First-principles data

With DFT-r2SCAN, we obtain for W at the Hf position paired with Y at the Hf position in monoclinic HfO2 in P2_1/c, monoclinic (in its lowest form at each charge) (remark: not checked against measurements) an acceptor ionization energy (0/-) of 3.03 eV, a shift per unit pressure of the (0/-1) defect level measured from the valence band edge, ET − EV of 18 meV/GPa and a pressure coefficient of the (0/-1) transition level relative to the conduction band, as depth below the CBM of -13 meV/GPa.